Simulation summary

Formula & Space group & Case & Theory & Remark & Result \\
\hline
tetragonal PdPtGe & I-4m2 & - & r2SCAN-L & - & density of states within about 0.2 eV of the Fermi level 0.288 states/eV per atom; mean Fermi velocity 9.481 10⁵ m/s \\
orthorhombic Si3C & Cmcm & (001) facet, 10.0-Å-thick slab & PBEsol & - & density of states within about 0.2 eV of the Fermi level 0.264 states/eV per atom \\
monoclinic V8Mo3 & C2/m & (110) facet, 7.9-Å-thick slab & r2SCAN & - & density of states within about 0.2 eV of the Fermi level 1.101 states/eV per atom \\
perovskite SrIrO3 & - & (001) facet, 8.3-Å-thick slab & PBEsol & - & density of states within about 0.2 eV of the Fermi level 0.805 states/eV per atom \\
monoclinic Ti2Nb2In & C2/m & (110) facet, 12.7-Å-thick slab & r2SCAN & - & density of states within about 0.2 eV of the Fermi level 1.237 states/eV per atom \\
orthorhombic Sc2Co2Zn & Immm & (100) facet, 11.8-Å-thick slab & r2SCAN & - & density of states within about 0.2 eV of the Fermi level 0.694 states/eV per atom \\
WB & - & thin film exposing the (100) face, with a thickness of about 10 Å & PBEsol & - & density of states within about 0.2 eV of the Fermi level 0.443 states/eV per atom \\
tetragonal ScPtIn2 & I4/mmm & - & LDA & doubtful & density of states within about 0.2 eV of the Fermi level 0.534 states/eV per atom \\
tetragonal SrCaAg & I4mm & (110) facet, 10.7-Å-thick slab & LDA+SOC & - & density of states within about 0.2 eV of the Fermi level 0.903 states/eV per atom \\
Mg2LaSnGe & I4mm & (100) surface, 13.2 Å film & r2SCAN & - & density of states within about 0.2 eV of the Fermi level 0.556 states/eV per atom \\
hexagonal Zr4InSiC2 & P-6m2 & (11-20) facet, 8.3-Å-thick slab & r2SCAN+D3(BJ) & - & density of states within about 0.2 eV of the Fermi level 0.609 states/eV per atom \\
tetragonal PdCu2 & I4/mmm & - & HSE06 & - & density of states within about 0.2 eV of the Fermi level 0.187 states/eV per atom; mean Fermi velocity 11.94 10⁵ m/s \\
orthorhombic Ag2Te3 & Immm & (001) facet, 5.0-Å-thick slab & MS-B86bl & - & density of states within about 0.2 eV of the Fermi level 0.818 states/eV per atom \\
Ag2Cu3Al & - & thin film exposing the (001) face, thickness t ≈ 13 Å (ordered-cell indices), Ni substitution at the outermost Ag sites & HSE06 & - & density of states within about 0.2 eV of the Fermi level 0.300 states/eV per atom \\
cubic Sc2PtPd & Fm-3m & (110) facet, 9.2-Å-thick slab & r2SCAN+SOC & doubtful & density of states within about 0.2 eV of the Fermi level 0.546 states/eV per atom \\
tetragonal HfCoGe2 & P4/nmm & - & PBEsol & - & density of states within about 0.2 eV of the Fermi level 0.524 states/eV per atom; shear modulus (Hill average) 84.52 GPa; Young's modulus (Hill average) 212.3 GPa; elastic constant C11 235.5 GPa; elastic constant C12 100.3 GPa; elastic constant C13 108.9 GPa \\
WMoCrC3 & P3m1 & (11-20) surface, 7.1 Å film & HSEsol & - & density of states within about 0.2 eV of the Fermi level 0.306 states/eV per atom \\
Ti5Zn2Al & I4/mmm & - & PBEsol & - & density of states within about 0.2 eV of the Fermi level 1.029 states/eV per atom; shear modulus (Hill average) 58.91 GPa; Young's modulus (Hill average) 151.9 GPa; elastic constant C11 175.4 GPa; elastic constant C12 82.74 GPa; elastic constant C13 101.1 GPa \\
trigonal Ti3TaGa2C2 & P3m1 & (11-20) facet, 6.1-Å-thick slab & PBEsol & - & density of states within about 0.2 eV of the Fermi level 0.661 states/eV per atom \\
orthorhombic Hf2ZrIrN & Cmcm & (110) facet, 6.2-Å-thick slab & r2SCAN+rVV10+SOC & doubtful & density of states within about 0.2 eV of the Fermi level 0.430 states/eV per atom \\
trigonal Ru2Co & P-3m1 & (0001) facet, 12.6-Å-thick slab & PBEsol & - & density of states within about 0.2 eV of the Fermi level 1.573 states/eV per atom; spin polarisation near the Fermi level -6.04 %; largest spin moment on one atom 0.928 μB \\
Hf2ZrCoCu2Al3 & Amm2 & (010) surface, 5.6 Å film & r2SCAN & - & density of states within about 0.2 eV of the Fermi level 0.704 states/eV per atom \\
monoclinic YScFe2CGe2 & Cm & (010) facet, 7.7-Å-thick slab & HSE03 & - & density of states within about 0.2 eV of the Fermi level 0.380 states/eV per atom; spin polarisation near the Fermi level 23.56 %; largest spin moment on one atom 2.226 μB \\
hexagonal HfTe & P-6m2 & (11-20) facet, 5.5-Å-thick slab & WC+SOC & - & density of states within about 0.2 eV of the Fermi level 0.735 states/eV per atom \\